## nitrided SiO2 on Si(001), Si atom (bonded to 3 O at 1.61 to 1.62 Å and 1 Cl at 2.00 Å; bonded to the added Cl; 5.6 Å into the amorphous SiO2 from the other interface) at a Si dangling bond (backed by three O) with added Cl (charge 0; 5.7 Å into the amorphous SiO2 from the interface) in a stack
r²SCAN ΔSCF on HSE06 geometries results
remark: atoms' shifts narrowly missed their lab check; one small model of the interface; the frozen core made Si's shifts 12% too large in test molecules; includes this model's interface dipole
Si 2p binding energy shift with respect to the average in the interior of defect-free silicon: 4.32 eV

## SiO2/GaN structure with polar interfaces, Si atom (bonded to 3 O at 1.62 to 1.64 Å and 1 Si at 2.37 Å; 1.4 Å from the defect's centre; 3.5 Å into the amorphous SiO2 from the interface at the Ga face (0001) of GaN) at an O vacancy (charge 0; 2.5 Å into the amorphous SiO2 from the interface at the Ga face (0001) of GaN) in a stack
HSE06 ΔSCF results
remark: atoms' shifts narrowly missed their lab check; one small model of the interface; the frozen core made Si's shifts 12% too large in test molecules
Si 2p BE shift vs. the same atom without the defect: -0.79 eV

## nitrided SiO2 on 4H-SiC(11-20), Si atom (bonded to 3 O at 1.60 to 1.66 Å and 1 C at 1.91 Å; 4.6 Å from the defect's centre; 0.8 Å into the amorphous SiO2 from the interface) at interstitial H (charge +1; at the interface) in a stack
r²SCAN ΔSCF on HSE06 geometries results
remark: atoms' shifts narrowly missed their lab check; one small model of the interface; the frozen core made Si's shifts 12% too large in test molecules
Si 2p BE shift vs. the same atom without the defect: 0.46 eV